First-principles data

DFT-r2SCAN predicts that a Zn atom (with a share of the trapped electrons; neighbours O at 1.99, 1.99 and 2.00 Å; nearest metal Ga at 2.38 Å; 2.64 Å from the defect) at an O vacancy holding one H (charge -1; as H on metal; the missing O was bonded to 1 Ga and 3 Zn; nearest metals Ga at 1.7 Å, Zn at 1.8 Å, Zn at 2.3 Å, Zn at 2.6 Å and Zn at 3.1 Å) in amorphous gallium-zinc oxide (1:5 Ga:Zn) (remark: not checked against measurements; a learned potential made the glass; it may ionize in a larger cell; metals trap two of the electrons, and in HSE06 such forms are almost never as stable as charge +1; without the cell's charged background, about 0.2 eV higher per unit of positive charge; with the core hole its sign may differ) has a Zn 1s binding energy shift without final-state effects, relative to the Zn average in the defect-free film of 0.09 eV and an initial-state Zn 1s core-level binding energy shift relative to the same atom in the defect-free structure of 0.07 eV.